At the r2SCAN meta-GGA level, TiVCu₄In₂ [P4/mmm, No. 123] shows a max. atomic-sphere spin moment ms of 2.37 μB.

At the HSE06 hybrid DFT level, TlMoBr₅ [P1̄, No. 2] shows a maximum absolute site-projected moment within Mo spheres of 1.50 μB.

According to r2SCAN meta-GGA, Sc2Ni2Sn3 [Cmcm] has an imaginary part of the dielectric constant due to interband transitions at 0.5 eV of 48, an imaginary part of the dielectric constant due to interband transitions at 0.75 eV of 32, an imaginary part of the dielectric constant due to interband transitions at 1 eV of 29, an imaginary part of the dielectric constant due to interband transitions at 1.25 eV of 34, an imaginary part of the dielectric constant due to interband transitions at 1.5 eV of 24 and an imaginary part of the dielectric constant due to interband transitions at 2 eV of 18.

At the r2SCAN meta-GGA level, Ag₅TeS₆ [C2/m, No. 12] shows a mean Bader basin volume V_Bader of Ag of 17.4 Å³, a mean Bader basin volume V_Bader of Te of 18.8 Å³ and a mean Bader basin volume V_Bader of S of 21.1 Å³.